1. BaNi₂HfO₆ (space group Cm, no. 8): r2SCAN+U net spin moment 0.00 μB/atom
2. CoSnO₄ (space group Pbcn, no. 60): r2SCAN+U E_form -1.39 eV atom⁻¹
3. ScAlSiO₅ (space group P2₁/c, no. 14): r²SCAN E_form -3.36 eV atom⁻¹
4. CrAuAl₂ (space group Pm, no. 6): r²SCAN net spin moment 0.00 μB/atom
5. Ba₃Ir₂O₉ (space group R-3m, no. 166): r²SCAN bulk modulus 104 GPa
6. KP₃I₄ (space group P-1, no. 2): r2SCAN+rVV10 minimum directional electron effective mass 0.39 mₑ, maximum directional electron effective mass 2.38 mₑ, energy separation to the next conduction band at the CBM 0.33 eV, smallest splitting between the lowest and next conduction bands near the conduction band minimum 0.22 eV, energy separation between the CBM and the opposite-spin conduction band edge 0.00 eV, hole effective mass in the lightest direction 0.87 mₑ
7. Cr₂ReO₆ (space group P4₂/mnm, no. 136): r²SCAN E_form -2.13 eV atom⁻¹
8. TiV5Ga2 (space group Pmmm): r²SCAN E_form -0.26 eV atom⁻¹